DFT results

| compound | system | method | remark | indium-115 quadrupolar coupling C_Q [MHz] |
|---|---|---|---|---|
| low-density non-crystalline InGaZnO₄ (mass density 4.75 g/cm³) | In atom (bonded to 5 O; 3.90 Å from the defect) at an O vacancy holding one H (charge -1; as H on metal; the missing O was bonded to 1 Ga and 3 Zn; nearest metals Ga at 1.7 Å, Zn at 1.8 Å, Zn at 2.1 Å, Ga at 3.7 Å and In at 3.7 Å) | HSE06 on r2SCAN geometries | such values missed their lab check, which had only other elements; a learned potential made the glass; it may ionize in a larger cell; metals trap two of the electrons, and in HSE06 such forms are almost never as stable as charge +1 | -283 |